r2SCAN run on V12RuGe3 [Pmmm] finished: electrons per atom (filled shells, Ge 4p) = 3.3, band centre from the Fermi level (filled shells, Ge 4p) = -3.76 eV